Calculated properties

amorphous In-Ga-Zn oxide (In:Ga:Zn = 1:1:2), O atom (bonded to 2 In and 2 Zn; 3.44 Å from the defect) at interstitial H (charge +1; as a hydroxyl; nearest metals Zn at 2.5 Å, Zn at 2.6 Å, Zn at 2.6 Å, Zn at 2.9 Å and Zn at 3.0 Å) by LAK on r2SCAN geometries (remark: such values missed their lab check; a learned potential made the glass; includes a lasting rearrangement of the glass) => C_Q(¹⁷O) -2.67 MHz